crystal & space group & case & experiment & method & remark & result \\
\hline
LaBi2 & P4/nmm & - & - & SG4 & - & calculated bandgap energy 0.00 eV \\
Sc$_5$RuAu$_4$ & P4/mmm, no. 123 & - & - & SCAN+rVV10 & - & formation energy -1.02 eV/atom \\
CoPt7 & Fm-3m & +2% biaxial strain in the (001) plane & - & MS0 & doubtful & electronic DOS in a window of about ±0.2 eV centered on the Fermi energy 1.391 states/eV per atom \\
MgNbPt$_2$ & P4/mmm, no. 123 & - & - & TPSS & - & calculated bandgap energy 0.00 eV \\
Sn$_5$S$_2$Se$_2$Te & R3m, no. 160 & - & - & PET-OMat-S (machine-learned potential) & - & volume 27.7 Å3/atom \\
Fe2KSe2 & I4/mmm & - & - & revTPSS & - & calculated bandgap energy 0.00 eV \\
Pb$_2$SnZnSe$_4$ & Pm, no. 6 & - & - & r2SCAN & doubtful & hole effective mass (harmonic mean over directions) 0.544 m0 \\
wurtzite MnS & - & - & ordered moment 5 μB (wurtzite, for Mn) & WC & not the ground state; doubtful: differences from other cells or methods may come from unequal k-meshes, smearings or other settings & highest spin moment of any atom 4.145 μ_B; MAE (positive for easy axis) -0.009 meV/atom; magnetocrystalline anisotropy energy density (positive for an easy axis) -0.071 MJ/m³; orbital moment m$_{orb}$ of the most strongly magnetic element 0.005 μ_B \\